Calculated properties

PBEsol on r2SCAN+rVV10 geometries run on unsupported ultrathin film of alpha-phase Al2O3 (corundum, R-3c) consisting of 12 cation layers parallel to (10-10), indexed in a 4.8 × 4.8 × 13.0 Å basis, double-sided H2O adsorption, 2 per side per 62 Å² cell (remark: not checked against measurements) finished: E − E(bulk R-3c corundum + free H2O) at 0 K = 194.5 meV per cation